First-principles data

Calculations on W2Mo8AlNi (space group P-1) with TM (remark: doubtful: it includes the strain energy of another functional's geometry) yield a ΔE_mix vs. C2/m WMo4Al and C2/m WMo4Ni of 6.215 meV per atom.